First-principles data

tetragonal MgPdZn2 (space group P4/mmm); vdW-DF2; average DOS within approximately ±0.2 eV of the Fermi level 0.288 states/eV per atom; average vF 11.03 10⁵ m/s; free-carrier plasma energy averaged over all directions 8.398 eV; bare in-plane plasma frequency ωp,ab 8.766 eV; bare c-axis plasma frequency ωp,c 7.608 eV; product of resistivity and electron mean free path, averaged over directions 8.312 10⁻¹⁶ Ω m²